First-principles data

Formula  Symmetry  System  experiment  Functional  Remark  Result
SnPt2S3Se3  -  neutral S vacancy (site 3 of 3) in a sheet, 27-atom cell  -  r²SCAN  -  height difference Δz between the highest and lowest atoms 2.999 Å; average outward breathing displacement of the defect's nearest neighbours 0.073 Å; maximum host-atom displacement 0.320 Å
MgSiO3  C2/m  Cl substituting for O (site 2 of 3), 1 in 18  undoped MgSiO3 (enstatite, Pbca): band gap 8.8 eV (300 K, normal-incidence specular reflectance)  LDA  -  computed widest DOS gap near the Fermi level E$_F$ 3.806 eV; computed ε(lowest unoccupied) − ε(highest occupied) 0.000 eV
MoW2S3Te3  -  sheet  -  r²SCAN  doubtful: it includes the strain energy of another functional's geometry  heat of formation -0.44 eV per atom
kesterite copper zinc silicon selenide  -  Ga$_\text{Zn}$, 1 in 4  -  r²SCAN  -  substitutional energy 1.56 eV